Simulation summary

Within r2SCAN + transition-state theory with r2SCAN vibrations, the Si vacancy on Si-terminated MnP-type RhSi(011) (ideal cut, lowest-energy termination) (remark: this method missed its lab check on pure metals' adatoms) is found to have a log10 of the defect diffusion coefficient in cm²/s at 300 °C perpendicular to [100] of -15.9, a log10(δD_s / cm³ s⁻¹) at 100 °C across [100], stoichiometric crystal of -48.3, a log10(δD_s / cm³ s⁻¹) at 300 °C across [100], stoichiometric crystal of -34.6 and a log10(δD_s / cm³ s⁻¹) at 400 °C across [100], stoichiometric crystal of -30.8.

Within PBE0-D3(BJ)//ωB97X-D3(BJ), the gas-phase dissociative ionization e⁻ + HfCl2(OtBu) → HfCl(OtBu)⁺ + Cl + 2 e⁻ (remark: not checked against measurements) is found to have a thermochemical reaction threshold ΔE(0 K) of 11.70 eV.

Within r2SCAN, the point defect Si(Ta) in tantalum carbide [Fm-3m] (remark: not checked against measurements) is found to have a dissolution energy of Si with elemental bulk Si and Ta as reference states of 3.58 eV.

A Ga atom (with a share of the trapped electrons; neighbours O at 1.91, 1.98, 2.05 and 2.27 Å; nearest metal Ga at 2.56 Å; 1.57 Å from the defect) at an O vacancy (charge 0; the missing O was bonded to 2 Ga and 1 Zn; nearest metals Ga at 1.6 Å, Ga at 1.6 Å, Zn at 2.9 Å, Zn at 3.4 Å and Zn at 3.4 Å) in amorphous Ga-Zn oxide (Ga:Zn = 1:2) was studied in LAK on r2SCAN geometries (remark: such values missed their lab check; a learned potential made the glass; includes a lasting rearrangement of the glass), where its ⁷¹Ga C_Q equals -22.7 MHz and its electric field gradient asymmetry parameter equals 0.72.

Within optB88-vdW//rev-vdW-DF2, Rh(CH2CHCH2)3 adsorbed on Rh(111) with an H precoverage of 12.7 nm⁻² (simulation cell of 1.57 nm² in the surface plane) (remark: the same calculation in rev-vdW-DF2 missed its lab check on clean surfaces; it may split as it lands) is found to have an adsorption energy relative to that on the clean surface (positive = destabilized) of 0.17 eV.

Within r2SCAN, the Σ87 (11 -7 2)[11-2] symmetric tilt grain boundary in bcc Ta (remark: not checked against measurements) is found to have a W_sep (perfect crystal, cleaved on the boundary planes) of 5.59 J/m^2.

The reaction Hf(NMe2)4 → Hf(NMe2)3* + NMe2* (Hf(NMe2)4 = tetrakis(dimethylamido)hafnium) at a full inhibitor layer of 1-octanethiol (bound by OctSH → C8H17S* + ½ H2; 6.1 per nm²), less one molecule per cell, on clean Cu(111) surface (lateral cell area: 1.48 nm²) was studied in r2SCAN+rVV10 (remark: not checked against measurements; a surface atom is drawn up, over an unknown barrier; from a constrained structure, not a true saddle; the inhibitors move aside, over an unknown barrier), where its saddle-point energy relative to the isolated reactants equals 6.23 eV and its ETS − EIS, with the adsorbed state as initial state (IS) equals 6.84 eV.

An O atom (bonded to 1 In, 1 Ga and 1 Zn; to 1 In, 1 Ga and 2 Zn without the defect; 2.49 Å from the defect) at an O vacancy (charge 0; the missing O was bonded to 2 Ga and 1 Zn; nearest metals In at 2.1 Å, Zn at 2.1 Å, Ga at 2.2 Å, Ga at 2.9 Å and In at 3.2 Å) in amorphous InGaZnO4 was studied in LAK on r2SCAN geometries (remark: such values missed their lab check; a learned potential made the glass), where its nuclear quadrupole coupling constant C_Q of ¹⁷O equals 3.84 MHz.

Within rev-vdW-DF2, CCHCHCHCHC* dissociation to 2 CHCHC* on the Si termination of Mo3Si(110) is found to have a d(C–C) at the saddle point for the bond being cleaved of 2.10 angstrom, a magnitude of the TS imaginary frequency with the slab atoms held fixed of 335 cm^-1, a net QTAIM charge on the adsorbate in the transition state of -3.49 e and a ZPE(TS) − ZPE(reactant state) of -0.05 eV.

Within r2SCAN+rVV10, an isolated Au adatom on Ag(111) (remark: this method missed its lab check on barriers) is found to have a hopping barrier along the easiest diffusion direction of 0.080 eV.

SrPdAs [P63/mmc] (r2SCAN structure) was studied in r2SCAN + Boltzmann transport with a constant mean free path (remark: not checked against measurements), where its orbital contribution to the transverse MR ratio (3-axis avg., B·λ = 100 T·nm) equals 0.39 %, its orbital contribution to the transverse MR ratio (3-axis avg., B·λ = 1000 T·nm) equals 23 %, its longitudinal orbital magnetoresistance Δρ/ρ at Bℓ = 100 T nm, averaged over three axes equals 0.099 % and its longitudinal orbital magnetoresistance Δρ/ρ at Bℓ = 1000 T nm, averaged over three axes equals 2.0 %.

Within r2SCAN, B trapped at a vacancy of Ti in TiAl [P4/mmm] (B next to 4 Ti and 8 Al, including the vacancy's formation, B taken from α-rhombohedral B, removed Ti referred to the pure element) (remark: not checked against measurements; run without spin, though r2SCAN would give the crystal moments) is found to have an energy of solution ΔE_sol (ZPE not included) of 1.92 eV.